Simulation summary

| compound | symmetry | case | theory | remark | result | experiment |
|---|---|---|---|---|---|---|
| NbAuAl2 | P4/mmm | neutral Al vacancy, 32-atom cell | r2SCAN | - | mean outward shift of the defect site's first shell of neighbours -0.035 Å; largest shift of a host atom 0.084 Å | - |
| 2H-tungsten diselenide | P63/mmc, hexagonal | Hf at the W position, 1 in 8 | r2SCAN | - | calculated widest gap near the Fermi level 0.694 eV; calculated gap between filled and empty levels 0.000 eV | WSe2 (P63/mmc): band gap 1.2 eV (n-type) |
| vanadium gallium silicide V2Ga3Si | Fdd2, orthorhombic | - | r2SCAN | - | volume 16.2 Å³/atom | - |
| Sc20TaGe11 | Amm2 | - | r2SCAN | - | lattice constant a 11.80 Å; lattice constant b 13.90 Å; lattice constant c 7.908 Å | - |
| Ti3Rh3Pt3CuPd2 | P-1 | - | r2SCAN | - | transverse speed of sound in a polycrystal 2.966 km/s; elastic Debye temperature 405.9 K | - |
| intermetallic V3Cr2 | I4/mmm, tetragonal | - | HSE06 | doubtful: it includes the strain energy of another functional's geometry | energy of formation 0.32 eV/atom | - |
| orthorhombic platinum silicide | Pnma, orthorhombic | - | optB86b-vdW | - | density of states within about 0.4 eV of the Fermi level 0.249 states/eV per atom | - |
| hafnium nickel silicide HfNi2Si2 | P4/nmm, tetragonal | (100) facet, 5.5 Å film | PBEsol | - | surface energy 2.31 J/m2 | - |
| gallium aluminum phosphide GaAl2P3 | P31m, trigonal | - | HSE06 | - | lattice constant a 6.689 Å; lattice constant c 6.348 Å; density 2.925 g/cm³; mean distance to the nearest neighbour 2.367 Å; shortest distance between two atoms 2.365 Å | - |
| magnesium tin oxide MgSnO2 | Pmm2, orthorhombic | 2D slab, 1 layer | LDA | - | cleavage energy 0.29 J/m2 | - |
| rhodium zinc germanide Rh2ZnGe | Fm-3m, cubic | neutral Ge monovacancy, 32-atom cell, from the pure elements | MACE-MPA-0 (machine-learned potential) | - | defect formation energy 1.81 eV | - |
| HgZn2S3 | Imm2 | (100) surface, 7.8 Å film | r2SCAN | - | surface energy 0.40 J/m2 | - |
| intermetallic MgLa4Ru | F-43m, cubic | Fe at the Ru position, 1 in 4 | r2SCANh | - | calculated gap between filled and empty levels 0.000 eV | - |
| tin platinum oxide SnPtO4 | Cmmm, orthorhombic | (100) facet, 9.8 Å film | HSE06 | - | calculated smallest direct gap 0.651 eV | - |
| LaZnAl | Pnma | neutral Al vacancy, 24-atom cell | vdW-DF3-opt1 | - | density of states within about 0.4 eV of the Fermi level 0.681 states/eV per atom | - |
| intermetallic InNiBi (110) | F-43m, cubic | 9.0 Å film | PBEsol | - | density of states within about 0.2 eV of the Fermi level 0.390 states/eV per atom | - |